Calculated properties

| formula | symmetry | case | experiment | method | remark | result |
|---|---|---|---|---|---|---|
| ZnFe7N2 | I4/mmm | - | - | LDA | - | total magnetic moment per atom 1.6 Bohr magnetons per atom |
| BaN2Nb2O4Pb | No. 107 | - | - | r²SCAN | - | harmonic mean of the directional hole effective masses 0.679 mₑ; highest Γ-point phonon frequency of the simulation cell 923.2 cm⁻¹ |
| Ag2CdGeS4 | No. 121 | - | Ag2CdGeS4 (orthorhombic, Pna2_1, Pna21): band gap 2.32 eV | B3LYP | - | computed Eg (direct) 1.944 eV |
| Au2BaCdZn | No. 22 | - | - | HSE06 | - | E_f -0.5 eV/atom |
| C3HfSi2 | No. 44 | - | - | PBEsol | - | incompressibility 190 GPa |
| BaGeLi2O4 | No. 121 | - | - | SevenNet-l3i5 (machine-learned potential) | - | Hill-averaged shear modulus GH 32.88 GPa; isotropic Young's modulus in the Voigt–Reuss–Hill (VRH) scheme 85.86 GPa; elastic stiffness coefficient c11 123.5 GPa; elastic stiffness coefficient c12 61.01 GPa; elastic stiffness coefficient c13 50.01 GPa; elastic stiffness coefficient c33 100.2 GPa |
| TaZn3 | No. 123 | - | - | PBEsol | doubtful | ⟨vF⟩ 6.379 10⁵ m/s |
| BaPtSnZn2 | No. 107 | - | - | PBEsol | - | D(E) averaged from about 0.2 eV below to about 0.2 eV above EF 0.468 states/eV per atom; Hill-averaged shear modulus GH 20.29 GPa; isotropic Young's modulus in the Voigt–Reuss–Hill (VRH) scheme 55.50 GPa; elastic stiffness coefficient c11 115.5 GPa; elastic stiffness coefficient c12 26.26 GPa; elastic stiffness coefficient c13 62.93 GPa |
| B2NP | No. 31 | -2.25% axial strain along [010] at fixed cross-section | - | HSE06 | - | computed Eg (direct) 1.730 eV |
| Mg3BN3 | P4/mmm | -1.5% biaxial strain in the (001) plane | - | LDA | - | computed E_gap 0.2 eV |
| NbZrAg | I4mm | - | - | PBEsol | - | frequency of the lowest Γ-point optical mode (negative values denote imaginary frequencies) 106.2 cm⁻¹ |
| Ga4AlSb5 | Imm2 | +2.25% shear strain between [001] and [010] | Al0.2Ga0.8Sb (alloy, F-43m): band gap 0.94 eV (300 K, cast ingot, p-type 8.6e17 to 2.8e18 cm-3, optical) | PBEsol | - | computed E_gap 0.2 eV |
| KNaSe6At2 | R3 | - | - | r²SCAN | - | computed Eg (direct) 1.315 eV |
| Cd3Hg2S5 | No. 160 | - | - | r²SCAN | - | computed Eg (direct) 0.666 eV |
| As2PSc6Se3 | No. 12 | - | - | PBEsol | - | mean atomic volume 19 Å³/atom |
| PbSiSn2 | No. 187 | ε_[0001] = -3%, uniaxial | - | r2SCAN+SOC | - | mean atomic volume 32 Å³/atom |